La8Co3Ru in Cm was studied in r2SCAN (remark: metallic, and in good metals electrons carry most of the heat), where its Pugh's ratio B/G equals 2.05, its longitudinal speed of sound equals 2.93 km s⁻¹, its shear-wave speed cs equals 1.59 km s⁻¹, its mean sound speed equals 1.78 km s⁻¹, its θ_Debye equals 165 K and its κ_min equals 0.33 W/(m K).
Mo3Al8 in C2/m was studied in r2SCAN, where its ε2 at 0.5 eV excluding the intraband (Drude) term equals 3.2, its ε2 at 0.75 eV excluding the intraband (Drude) term equals 6.3, its ε2 at 1 eV excluding the intraband (Drude) term equals 8.8, its ε2 at 1.25 eV excluding the intraband (Drude) term equals 11, its ε2 at 1.5 eV excluding the intraband (Drude) term equals 12 and its ε2 at 2 eV excluding the intraband (Drude) term equals 17.
Within r2SCAN+rVV10, Li3YI6 in C2 is found to have a n(Y 4d) per atom summed over filled states of 1.8, a n(I 5p) per atom summed over filled states of 5.5 and a DOS-weighted average of E − E_VBM over occupied I 5p states of -1.37 eV.
ordered Hf0.5Zr0.5Ga in I41md was studied in r2SCAN, where its first-neighbor distance r(Ga–Ga) equals 2.52 Å, its nearest-neighbour Hf–Ga distance equals 2.80 Å and its nearest-neighbour Zr–Ga distance equals 2.80 Å.
MgTiCo2 in Fm-3m was studied in r2SCAN, where its real part ε1 of the complex permittivity for 633 nm light equals 7.4 and its imaginary relative permittivity (2nk) at 633 nm equals 22.
Within r2SCAN, MgPdPt in Pnma is found to have a D(EF) with spin-orbit interaction of 0.37 per eV per atom.
Within r2SCAN, Na5NiO2S in P4/mmm is found to have a me* along c of 38 m0.
Ti2Pd3In in P-3m1 was studied in r2SCAN, where its Vzz at the In nucleus equals -0.93 ×10²¹ V/m², its (Vxx − Vyy)/Vzz at the In site equals 0.00, its absolute value of eQV_zz/h at the indium nucleus equals 17.3 MHz and its highest In NQR frequency equals 2.89 MHz.